Simulation summary

[r2SCAN+rVV10] KNi4Sc16Ge4Te16 (space group P-6m2, #187): flatness of the equilibrium shape = 4.96, formation energy of a 5 nm particle = -1.114 eV per atom
[r2SCAN+U] MoTeO6 (space group P2_1/c, #14), element: O, face: (0 0 1): energy of a vacancy of O in a face = -0.15 eV
[r2SCAN] NaV8S10 (space group Pmm2, #25): density = 3.78 g/cm³, energy above competing phases = 39 meV/atom, cohesive energy = 4.86 eV/atom
[r2SCAN] Th2Co3 (space group Cmce, #64): density = 11.39 g/cm³, energy above competing phases = 74 meV/atom, cohesive energy = 5.28 eV/atom, states at Fermi level = 0.78 per eV per atom
[r2SCAN] Ta4Rh9Pt7 (space group P4/mmm, #123): surface energy of the lowest termination of the easiest face = 1.50 J/m², work function of the lowest termination of the easiest face = 4.96 eV
[r2SCAN+rVV10] AlSiTe3 (space group P-31m, #162): volume = 29 Å³/atom
[r2SCAN+rVV10] Cs3In2B4N4 (space group P3m1, #156): calculated band gap = 0.0 eV
[r2SCAN] RbF·H2O (space group C2/m, #12): calculated band gap = 6.0 eV
[r2SCAN+U+rVV10] TiGe6NbMoF24 (space group P-1, #2): volume = 14 Å³/atom
[HSE06] ordered Cs0.5Na0.5Sn0.25Si2.75As2.5P0.5 (space group P1, #1): calculated band gap = 1.8 eV
[HSE06] ordered In0.5Al0.5N (space group Pna2_1, #33): calculated least direct gap = 2.81 eV, calculated band gap with spin-orbit coupling = 2.81 eV; vs expt.: In0.5Al0.5N (alloy, wurtzite, P63mc): optical gap = 2.56 eV (film, sputtered on sapphire, degenerate n-type 10^20-10^21 cm-3, Burstein-Moss shifted)
[r2SCAN] La2IrI2 (space group R-3m, #166): calculated band gap = 0.0 eV